triclinic ordered Ca5N2Se0.5S1.5 in P1 by HSE06 => theoretical bandgap energy 2.31 eV
orthorhombic BaSr3O3 in Imm2 by SevenNet-l3i5 (machine-learned potential) => formation energy from the elements -2.13 eV atom⁻¹
tetragonal Sr2CuNiO3Se in P4/nmm by HSE06 => magnetic moment 0.16 Bohr magnetons per atom
cubic Mo4MnGaSe8 in F-43m by LDA (remark: doubtful: the smearing may have much effect on the result) => magnetic moment 0.29 Bohr magnetons per atom
rhombohedral RbLi2BiCl6 in R-3 by DD-RSH-CAM => theoretical bandgap energy 6.34 eV
orthorhombic CoNiSi4 in Pmmn, -3% biaxial strain in the (100) plane by PBEsol => DOS near E_F (about ±0.4 eV) 0.195 states/eV per atom, E_strain 25.99 meV atom⁻¹, mean in-plane stress σ_∥ (positive = tensile) -11.87 GPa
orthorhombic ordered Mg0.5Cd0.5Se in Amm2, +1% biaxial strain in the (100) plane by SOGGA => volume 28.2 Å^3/atom
trigonal Hg3SiS2F6 in P-3m1 by r²SCAN+D3(BJ) => theoretical lowest direct bandgap 3.655 eV
monoclinic Cs4HClBr2 in P2/m by PBEsol => Θ_D (elastic) 123.3 K
monoclinic RhSnTe in P21/c by HSE06 => theoretical lowest direct bandgap 0.698 eV
Ti2Hf2O7 in C2/m by LDA => magnetic moment 0.18 Bohr magnetons per atom
SnInSbTe4, freestanding sheet by HSE06 (remark: doubtful) => electron affinity (EA) 4.80 eV